Calculated properties

Mn3Ni2(110) slab [P4/mmm], 7.8 Å slab by HSEsol → calculated bandgap 0.00 eV